{"formula": "L10 VPt", "xc": "r²SCAN+rVV10", "E_f [eV/atom]": -0.6}
{"formula": "LaRh3B2", "sg": "P6/mmm", "case": "(10-12) surface", "xc": "DFT-r2SCAN", "surface energy γ [J/m²]": 1.6}
{"formula": "orthorhombic Rb2Pt2Sn", "sg": "Immm", "xc": "DFT-PBE", "V/N [Å3/atom]": 30}
{"formula": "orthorhombic SrMg2Pd", "sg": "Cmcm", "case": "(010) surface plane", "xc": "r²SCAN+rVV10", "surface energy γ [J/m²]": 0.7}
{"formula": "Si(111) with mixed Br/Cl/NC termination (1/3 ML each)", "xc": "VASP (HSE06)", "IE [eV]": 6.98, "electron affinity χs [eV]": 5.81}
{"formula": "orthorhombic BaLa2Al2Si2", "sg": "Immm", "xc": "DFT-r2SCAN", "calculated density [g/cm3]": 4.50, "energy relative to the most stable decomposition products [meV per atom]": 87, "cohesion energy [eV/atom]": 4.34, "N(EF) [per eV per atom]": 0.58}
{"formula": "Y(TeO3)F", "sg": "P21/m", "xc": "r²SCAN+rVV10", "highest hole effective mass in any crystal direction [m0]": 19.7, "energy separation to the next band at the valence band maximum [eV]": 0.06, "minimum interband spacing to the next-higher band over near-edge electron states [eV]": 1.55, "smallest separation ΔE_min to the next band for near-edge hole states [eV]": 0.00, "energy separation between the CBM and the opposite-spin conduction band edge [eV]": 0.00, "depth of the highest opposite-spin valence state below the valence band maximum [eV]": 0.00}
{"formula": "rhombohedral Sr2NiZrO6", "sg": "R-3", "xc": "r²SCAN+U", "E_f [eV/atom]": -2.7}
{"formula": "CuBr with Li impurities at 10^20.5 cm⁻³, grown at 100 °C under conditions corresponding to 1 on a scale from anion-poor (0) to anion-rich (1)", "xc": "VASP (PBEsol with hybrid band edges)", "log₁₀ of the hole density in cm⁻³": 15.28, "acceptor binding energy [eV]": 0.238, "decimal logarithm of the compensation charge density in cm⁻³": 18.45, "supersaturation of the dopant [eV]": -0.101}
{"formula": "trigonal NiCuZn", "sg": "P3112", "xc": "DFT-r2SCAN", "V/N [Å3/atom]": 12}
{"formula": "monoclinic LaGdAc2O6", "sg": "Pm", "xc": "DFT-r2SCAN", "E_f [eV/atom]": -3.6}
{"formula": "monoclinic Ba2ZnAsN", "sg": "P21/m", "xc": "DFT-HSE06", "calculated electronic band gap [eV]": 1.3}
{"formula": "GaN: GaN with 1 Si added and 2 Ga removed, in charge state −2, structure 202a41", "xc": "DFT-r2SCAN", "E − E_start [eV]": -0.57}
{"formula": "rhombohedral Li3BiO3", "sg": "R-3", "xc": "DFT-r2SCAN", "E_f [eV/atom]": -1.7}
{"formula": "Cu–Ti alloy (Ti content: 0.072%, crystallite size: 120 nm, grain boundary type: Σ5(100) twist)", "xc": "PBE segregation energy in McLean's isotherm", "solute remaining in the grains [at%]": 0.052}
{"formula": "Ta5Ni6Sn6", "sg": "P31", "xc": "DFT-r2SCAN", "V/N [Å3/atom]": 18}